DFT results

scalar-relativistic LDA predicts that the isolated neutral Mo–Ta diatomic system (lowest potential curve found, separated-atom asymptote set to zero) (remark: not checked against measurements) has a V(r = 0.8 Å) of 597.5 eV, a V(r = 0.9 Å) of 350.5 eV and a V(r = 1 Å) of 206.2 eV.
ωB97M-V/SMD//B3LYP-D4 with no outer waters and a literature proton hydration energy predicts that the aqueous equilibrium [NbOCl2(OH)(H2O)2] ⇌ [NbOCl2(OH)2(H2O)]⁻ + H⁺ (remark: this method missed its lab check; the method's mean absolute error on like measurements is 4.1 log units) has an acid dissociation exponent at 25 °C of -0.3 and a standard-state reaction Gibbs free energy (25 °C) of -1.6 kJ/mol.
optB88-vdW//r2SCAN+rVV10 predicts that tris(dimethylamino)(methyl)silane adsorbed on amorphous Al2O3 with 7.2 OH per nm² (1.11 nm² cell) (remark: not checked against measurements; one patch of a glass that a learned potential made; the slab has a lower form) has an energy change on adsorption of the intact molecule (negative if bound) of -1.29 eV.
DFT (PBEsol) gives tungsten-doped monoclinic HfO$_{2}$, S.G. P21/c, cation-site fractions 12.5% W and 6.25% compensating vacancies (fully relaxed, single Hf$_{26}$W$_{4}$O$_{64}$ SQS) (remark: not checked against measurements) a calculated bandgap (counting any defect levels) of 2.7 eV.
one-shot HSE06 on r2SCAN+rVV10 orbitals and geometries gives a freestanding ZrO$_{2}$ membrane with (100) faces and 6 cation layers, derived from the polar oIII polymorph (Pca2_1) (polar c axis, coverage of 3 H$_{2}$O per 26 Å² on each face) (remark: not checked against measurements; some molecules are loosely bound and turn easily; sensitive to the arrangement of H; the k-mesh can miss a band edge) a higher of the two faces' vacuum levels minus the valence band edge energy of 7.45 eV, an ionisation energy on the lower-vacuum-level side of 7.41 eV, an electron affinity referenced to the higher of the slab's two vacuum levels of 1.67 eV, an electron affinity χ at the face with the lower vacuum level of 1.63 eV and a calculated bandgap (counting any surface states) of 5.8 eV.
RPBE + defect scattering theory predicts that the point defect $\mathrm{F_{i}}$ in zirconium trialuminide in I4/mmm, #139 (D0₂₃ structure) (remark: not checked against measurements) has an orientationally averaged specific residual resistivity (dilute limit) of 25.8 μΩ cm per at.%.
r2SCAN meta-GGA predicts that a Zn atom (bonded to 5 O; to 4 O without the defect; 3.71 Å from the defect) at an O vacancy holding one H (charge -1; as H on metal; the missing O was bonded to 1 In and 2 Ga; nearest metals Ga at 1.5 Å, Zn at 1.6 Å, Zn at 2.3 Å, Ga at 2.5 Å and Ga at 3.0 Å) in amorphous InGaZnO4 (remark: not checked against measurements; a learned potential made the glass; metals trap two of the electrons, and in HSE06 such forms are almost never as stable as charge +1; without the cell's charged background, about 0.2 eV higher per unit of positive charge; with the core hole its sign may differ) has an initial-state contribution to the Zn 1s binding energy shift from the average over Zn atoms in the defect-free film of -0.05 eV and an initial-state Zn 1s core-level shift (CLS) from the same atom's binding energy in the pristine structure of -0.09 eV.
r2SCAN+rVV10 predicts that AlMe2Cl adsorbed on hydroxylated rutile SnO2(110), with 4.7 terminal OH and 4.7 bridging OH per nm² (coverage 0.78 per nm², intact) (remark: not checked against measurements; depends on the slab's thickness; at best metastable, as a reacted form is lower in r2SCAN+rVV10; a bond of the surface opens) has an E$_{ad}$ with ½ E([AlMe2Cl]2) as the gas-phase reference of -1.15 eV.
transition-state theory on ωB97M-V//r2SCAN+rVV10 predicts that MoO2Cl2 adsorbed on a full inhibitor layer of ethanol (bound by EtOH + OH* → C2H5O* + H2O; 4.7 per nm²), less one molecule per cell, on amorphous Ta$_{2}$O$_{5}$ with 4.7 OH/nm² (surface cell area 1.27 nm², p = 10 Pa) (remark: not checked against measurements; one patch of a glass that a learned potential made; the slab has a lower form; with estimated vibrations) has a log10 of the equilibrium fractional coverage by the intact molecule at 400 °C, ignoring reactions of -6.1.
DFT (PBEsol) predicts that grain-boundary Si in fcc Al, S11 (113)[1$\bar{1}$0] symmetric tilt boundary (one segregated atom for every 0.93 nm² of boundary) (remark: only its sign in r2SCAN was checked against measurements) has a solute-induced change in the work of separation per solute atom in the Rice-Wang model, solute staying where cleavage leaves it (negative = embrittling) of -0.15 eV.
r2SCAN+rVV10 gives an antipolar Pbca Hf$_{0.5}$Zr$_{0.5}$O$_{2}$ (210) slab in vacuum (12 cation layers) (indexing cell: 10.0 × 5.2 × 5.1 Å, cation order: alternating Hf/Zr planes, adsorbates: none) (remark: not checked against measurements) an eff. coordination no., cation layer 7 from the higher-vacuum-level side of 6.9, an eff. coordination no., cation layer 8 from the higher-vacuum-level side of 6.9, an eff. coordination no., cation layer 9 from the higher-vacuum-level side of 6.8, an eff. coordination no., cation layer 10 from the higher-vacuum-level side of 6.9, an eff. coordination no., cation layer 11 from the higher-vacuum-level side of 6.7 and an eff. coordination no., cation layer 12 from the higher-vacuum-level side of 5.3.
HSE06 + transition-state theory with a kT/h prefactor gives a silicon dangling bond back-bonded to three oxygen atoms near the interface of SiO$_{2}$ with Si$_{0.75}$Ge$_{0.25}$(110) coherently strained to Si (4.3 Å into the amorphous SiO2 from interface 2, total charge 0, reaction: Si• + HF → Si-F + H) (remark: one path at one site in one model; not checked against measurements) a log10(k$_{forward}$ [s⁻¹]), ZPE included, at 125 °C of 5.0, a log10(k$_{forward}$ [s⁻¹]), ZPE included, at 400 °C of 8.5, a base-10 logarithm of the reverse rate constant (s⁻¹) including zero-point energy at 125 °C of -9.9 and a base-10 logarithm of the reverse rate constant (s⁻¹) including zero-point energy at 400 °C of -0.3.